Li3CeBi2 (P-3m1) by r2SCAN+rVV10 → formation enthalpy -0.8 eV/atom
Hf₁₆N (#164), treated as non-magnetic by r²SCAN → computed energy gap 0.0 eV
lithium sodium carbonate (#189) by HSE06 → computed energy gap 6.3 eV
Na₃Zn₂O₄ (#58) by r2SCAN+rVV10 (remark: the magnetic order is undecided) → net magnetization 0.0 Bohr magnetons per atom
zincblende gallium phosphide (110), sites: 1 by the study of adsorption in the RPA (on RPBE's orbitals and r2SCAN's structures) → adsorption energy of CO in the random phase approximation -0.24 eV
Sr₃Au₄Al₄ (#217) by PBEsol → formation enthalpy -0.6 eV/atom
CaCu₄P₂ (#136) by r²SCAN → mass density 5.96 g/cm3, E_hull (compound itself excluded from the hull) -24 meV atom⁻¹, atomization energy per atom 4.00 eV/atom, Fermi-level density of states 0.17 per eV per atom
cadmium fluorosulfate (#147) by r2SCAN+rVV10 → bulk modulus K 19 GPa
MgRuB (#70) by RPBE (remark: −2.20 eV on another face) → energy of adsorption of CO (GGA-RPBE) -1.81 eV
barium aluminate (#182) by r2SCAN0 → net magnetization 0.0 Bohr magnetons per atom
TmAlSi (001) (#63) by r²SCAN → surface energy γ 1.3 J/m2
BaCa₂Ti₂O₇ (001) (#139) by r²SCAN → surface energy γ 0.9 J/m2
SnTa₂O₆ (#15), Ta_Sn defect by the study of a defect (r2SCAN, against HSE06's band edges) → E_f(defect) at EF = (EV + EC)/2 for the most favorable chemical potentials 2.95 eV, E_form (lowest-energy defect site, midgap EF, growth conditions favouring the defect) 2.95 eV
Hg3In2Se6 (R3) by HSE06 → energy cost of the most favourable interchange of two atoms of different species -0.01 eV
Hf₂TiSi₂ (#127) by PBEsol → computed energy gap 0.0 eV
BaAl₂Te₄ (#125) by HSE06 → p-type Fermi surface complexity factor calculated with the HSE06 hybrid functional 1.1, smallest principal hole effective mass (HSE06) 0.43 m_e, maximum effective mass of holes over all directions with the HSE06 hybrid functional 1.04 m_e, smallest HSE06 direct gap between the top two valence bands near the band edge 0.02 eV, assured p-type complexity factor at the HSE06 level 1.1, assured HSE06 hole DOS effective mass 0.75 m_e